crystal & symmetry & case & functional & remark & result \\
\hline
Nd2Al2SiGe3 & #156 & - & MACE-MPA-0 (machine-learned potential) & - & Hill-averaged shear modulus GH 23.83 GPa; Young's modulus (Voigt–Reuss–Hill average) 64.04 GPa; highest Γ-point phonon frequency of the simulation cell 278.4 cm-1; alloy formation enthalpy from the P-3m1 parent compounds NdAlSi2 and NdAlGe2 -3.509 meV atom⁻¹; ν_VRH 0.343; vL (polycrystal) 4.233 km s⁻¹ \\
sodium silver bismuth bromide (NaAg2BiBr6) & #146 & neutral H interstitial, 30-atom supercell, referenced to the pure elements & GGA-PBEsol & - & energy of formation 1.50 eV \\
intermetallic Mg6Pd5Sn & #12 & - & r2SCAN+rVV10 & - & DOS near EF (about ±0.4 eV) 0.337 states/eV per atom \\
Cu2GeS3 & Imm2 & - & DFT-LDA & - & DOS near EF (about ±0.4 eV) 0.123 states/eV per atom \\
magnesium tin phosphide (MgSnP) & - & (100) film, approximately 9 Å thick, indexed in the unit cell of the ordered structure & rVV10 & doubtful & DOS near EF (about ±0.2 eV) 0.310 states/eV per atom \\
tetragonal BaTiO3 & P4mm & Rb substituting for Ba, 1 in 8 & GGA-PBEsol & doubtful: two programs disagree under PBEsol & ΔE_sub 4.76 eV \\
C14 Laves phase TiCr2 & - & Si atom occupying a Cr lattice site (6-fold site), on 1 of 24 sublattice sites & r²SCAN & - & ΔE_sub -1.90 eV \\
PtAuGa2 & P-3m1 & neutral Pt vacancy, 36-atom cell, from the pure elements & r²SCAN & - & energy of formation 1.70 eV \\
intermetallic Mg2WPd9 & #123 & - & r2SCAN+D3(BJ) & - & DOS near EF (about ±0.4 eV) 0.610 states/eV per atom \\
BaCF & #12 & B atom occupying a C lattice site, on 1 of 8 sublattice sites & r²SCAN & - & net μ_spin per cell 1 Bohr magnetons; highest spin moment of any atom 0.186 Bohr magnetons \\
tantalum iron boride (TaFeB) & #189 & (10-10) facet, thickness t = 10.2 Å & r²SCAN & doubtful & E_vac − EF 3.77 eV \\
Al5P3AsSb & #160 & - & HSE & - & cell volume per atom 22.6 A^3/atom \\
stannite-type Cu2ZnSiTe4 & - & Ir atom occupying a Zn lattice site, on 1 of 4 sublattice sites & r²SCAN & - & lattice parameter a 6.006 angstrom; c 11.72 angstrom; mean distance between the dopant and its 4 nearest neighbours 2.554 angstrom; relative change in mean atomic volume -0.595 % \\
KInS & Cmcm & (001) surface, 12.0 Å film & r²SCAN & - & IP 3.80 eV \\
(1 0 0)-oriented Na2LiPSe4 surface & #82 & thickness t = 7.1 Å & PBEsol+D3(BJ) & doubtful: it includes the strain energy of another functional's geometry & γ_surf 0.41 J/m^2 \\
CuGeAsTe & #160 & neutral As self-interstitial, 28 atoms/cell & r²SCAN & - & DOS near EF (about ±0.4 eV) 0.360 states/eV per atom \\
arsenopyrite-type iridium pernitride & - & - & HSE & - & lattice parameter a 4.801 angstrom; b-axis length 4.872 angstrom; c 4.842 angstrom; conventional unit cell angle β 108.0 ° \\
intermetallic Co3PtPd2 & - & (100) film, around 11 Å in thickness, indices relative to the ordered structure's axes, outermost Pd exchanged for Ni & PBEsol+DMFT & - & maximum dynamically screened moment of a d shell in the paramagnetic state 1.752 Bohr magnetons; maximum equal-time d-shell moment 1.926 Bohr magnetons \\
(1 1 0)-oriented ordered CdS0.5Se0.5 surface & #122 & thickness t = 8.4 Å & HSE & - & IP 6.43 eV \\
Ca3Pd2Ag & P4/mmm & neutral Ag vacancy, 24-atom cell & r²SCAN & - & DOS near EF (about ±0.4 eV) 0.385 states/eV per atom \\
Zr3AlC2 MAX phase & #194 & Ru atom occupying an Al lattice site, on 1 of 6 sublattice sites & optB88-vdW & doubtful: it includes the strain energy of another functional's geometry & ΔE_sub 1.14 eV \\
Nb6Ta3Mo2Ti & Immm & - & GGA-PBEsol & - & cell volume per atom 17.0 A^3/atom \\
NbMoCN & P-6m2 & neutral Nb-on-Mo antisite, 32-atom cell & r2SCAN+SOC & - & DOS near EF (about ±0.4 eV) 0.375 states/eV per atom \\
La3In5 & Cmcm & Ge substituting for In (site 3 of 3), 1 in 20 & GGA-PBEsol & - & DOS near EF (about ±0.4 eV) 0.714 states/eV per atom \\